| Crystal | Space group | System | Theory | Remark | Work function Φ [eV] |
|---|---|---|---|---|---|
| tetragonal HfTiCu3 | No. 129 | (100) surface, d_slab = 9.5 Å | DFT (r2SCAN) | - | 3.9 |
| Sr2PdAg | - | (110) slab, roughly 13 Å in thickness, outermost Ag sites occupied by Li | GAM | - | 2.6 |
| NbW2Mo2S10 | Cm | sheet, 1 layer | DFT (r2SCAN) | - | 6.0 |
| TiRh8 | - | (110) slab, thickness ≈ 11 Å, indexed as {100} in the underlying cubic cell | HISS | - | 4.8 |
| rhombohedral Pt2PdIn4 | No. 166 | (10-11) surface, d_slab = 3.6 Å | HISS | - | 4.0 |
| BaMgAu | P4/nmm | (100) surface, 13.4 Å film | r2SCAN+SOC | - | 2.8 |
| tetragonal Mg3WRh4 | No. 139 | (100) surface, d_slab = 8.7 Å | DFT-PBEsol | - | 4.4 |
| ZrTi3N4 | I4/mmm | (100) surface, 6.5 Å film | EV93 | - | 2.0 |
| monoclinic MoNiB2 | No. 11 | (110) surface, d_slab = 11.6 Å | DFT-PBEsol | - | 4.9 |
| tetragonal VPt4 | No. 87 | (110) surface, d_slab = 8.7 Å | DFT (r2SCAN) | - | 5.0 |
| tetragonal Nb5Se4 | No. 87 | (101) surface, d_slab = 6.4 Å | DFT-PBEsol | - | 3.8 |
| hexagonal Ca2HfIr3 | No. 194 | (10-10) surface, d_slab = 4.9 Å | DFT-PBEsol | - | 3.0 |
| hexagonal LaTaSi3 | No. 194 | (11-20) surface, d_slab = 6.2 Å | DFT-PBEsol | - | 4.5 |
| rhombohedral Mg4AuZn3 | No. 166 | (10-10) surface, d_slab = 5.3 Å | DFT-PBEsol | - | 3.8 |
| hexagonal Fe3Al (triiron aluminide) | No. 194 | (10-10) surface, d_slab = 8.8 Å | BLYP | - | 4.1 |
| tetragonal SrInN | No. 129 | (100) surface, d_slab = 9.6 Å | hybrid DFT (HSE06) | doubtful: this k-mesh is coarse for a metal | 2.9 |
| V4WRu | Cmmm | (100) surface, 4.2 Å film | DFT-PBEsol | - | 4.6 |
| monoclinic AgTeI | No. 12 | (010) surface, d_slab = 8.4 Å | hybrid DFT (HSE06) | - | 5.4 |
| orthorhombic AuAgCu2 | No. 47 | (110) surface, d_slab = 8.8 Å | DFT-PBEsol | - | 4.9 |
| AgCu5 | Cmmm | (010) surface, 16.4 Å film | DFT (r2SCAN) | - | 4.5 |
| tetragonal CaPb | No. 123 | (110) surface, d_slab = 15.1 Å | r2SCAN+SOC | - | 2.9 |
| MnIr2Al4 | - | (0001) slab, approximately 13 Å thick, indexed in the ordered unit cell, with Ga on the outermost Al sites | DFT (LDA) | - | 4.7 |
| BaSr4Ca8 | C2/m | (110) surface, 15.5 Å film | optB88-vdW | - | 2.7 |
| tetragonal Fe2GeSi | No. 123 | (110) surface, d_slab = 7.9 Å | DFT (LDA) | - | 4.9 |